First-principles data

HSE06 gives F on O's site next to Sc on Zr's site in monoclinic ZrO2 in P21/c (charge +1, spin 1/2, on the O site with 3 Zr at a mean 2.09 Å, about C1 symmetry) a N↑ − N↓ summed over all F atoms of 0.01 electrons, a N↑ − N↓ summed over all O atoms of 1.03 electrons, a N↑ − N↓ summed over all Sc atoms of -0.01 electrons and a N↑ − N↓ summed over all Zr atoms of -0.03 electrons. r2SCAN on HSE06 geometries gives a complex of a Mg atom occupying a Hf lattice site and a F atom occupying an O lattice site in HfO$_{4}$Zr in Pc (polar o-phase, (001) planes stacked Hf/Zr/Hf/Zr, q = 0, spin state S = 1/2, O site with a first shell of 1 Hf + 2 Zr at d$_{avg}$ = 2.11 Å, local symmetry ~C1) (remark: this charge is never the stable one) a N↑ − N↓ summed over all F atoms of 0.00 electrons, a N↑ − N↓ summed over all Hf atoms of -0.01 electrons, a N↑ − N↓ summed over all Mg atoms of -0.01 electrons, a N↑ − N↓ summed over all O atoms of 1.03 electrons and a N↑ − N↓ summed over all Zr atoms of -0.02 electrons. HSE06 predicts that a complex of a F interstitial and a Mg atom occupying a Ga lattice site in wurtzite GaN (charge state -1, total spin 1/2, point group approx. Cs) has a N↑ − N↓ summed over all F atoms of 0.07 electrons, a N↑ − N↓ summed over all Ga atoms of -0.01 electrons, a N↑ − N↓ summed over all Mg atoms of 0.00 electrons and a N↑ − N↓ summed over all N atoms of 0.94 electrons.